{"formula": "Al12 As9 P2 Sb1", "sg": "Pm", "xc": "HSEsol", "computed lowest direct band-gap energy E_dir [eV]": 1.898}